Simulation summary

At the GGA-PBEsol level, WAl (Pm-3m, no. 221) shows a density of 11.71 g/cm³, a mean distance to the nearest neighbour of 2.688 Å, a lattice constant a of 3.104 Å and a shortest distance from W to another atom of 2.688 Å.

At the GGA-PBEsol level, Li4Zn4As3P (Cm, no. 8) shows a volume of 15.9 Å³ per atom.

According to SevenNet-0 (machine-learned potential), TiNbNi (I4mm, no. 107) has a bulk modulus of 164 GPa.

According to mBEEF, NaCu2VSe4 (P-42m, no. 111) (remark: doubtful) has a hole mass (harmonic mean over directions) of 0.707 m_e.